Calculated properties

When an O atom (neighbours Ga at 1.86 Å (which has 4 O), Zn at 1.91 Å (4 O), Zn at 2.10 Å (5 O), Ga at 2.29 Å (5 O); 2.37 Å from the defect) at an O vacancy (charge +2; the missing O was bonded to 2 In, 1 Ga and 1 Zn; nearest metals Ga at 2.2 Å, Zn at 2.4 Å, In at 2.4 Å, In at 3.0 Å and Zn at 3.4 Å) in amorphous form of InGaZnO4 (1 eV smearing, energy calibration from the experimental ZnO peak position) is calculated with r2SCAN with half a core hole (remark: such values missed their lab check; a learned potential made the glass), the oxygen K-edge photoabsorption onset (defined by σ reaching 0.25 Mb) is 531.92 eV, the centroid energy of the O K-edge absorption spectrum between 528 and 548 eV is 539.07 eV, the photon energy of the 1st of 4 absorption maxima at the oxygen K edge is 535.5 eV, the absorption peak position E_peak at the O K edge (peak 2 of 4) is 539.4 eV, the E_peak (O K-edge absorption, peak 3 of 4) is 541.5 eV and the location of the 4th of 4 maxima in the O K-edge absorption cross-section is 545.8 eV.
When an Ag_{i} center in low quartz (silicon dioxide) (charge +1, atom: O with 2 Si at 1.65 Å and 1 Ag at 2.23 Å, 2.2 Å from the defect) is calculated with r2SCAN, the ground-state partial charge on oxygen from Bader analysis is -1.58 e and the Δq_Bader(O) relative to the pristine bulk is 0.04 e.